First-principles data

[DFT (LDA)] tetragonal Zn4Pd6TiHf (I4/mmm, No. 139) (remark: doubtful: it includes the strain energy of another functional's geometry): formation energy referenced to the P4/mmm phases of TiPd3Zn2 and HfPd3Zn2 = -5.641 meV atom⁻¹